{"compound": "diamond (carbon)", "system": "substitutional Mn dopant, charge state -1", "method": "DFT-HSE06", "remark": "from a small supercell, whose images affect the defect strongly", "on-site IFC of Mn (isotropic) [eV/Å²]": 47.4}
{"compound": "wurtzite AlN", "space_group": "P63mc", "system": "Mn on Al's site, charge +2, 2 unpaired electrons", "method": "DFT-HSE06", "minimum principal value of the onsite force-constant tensor Φii of the manganese atom [eV/Å²]": 26.0, "on-site force constant of Mn along the intermediate principal axis [eV/Å²]": 30.2, "largest eigenvalue of the on-site force-constant matrix of Mn [eV/Å²]": 30.2}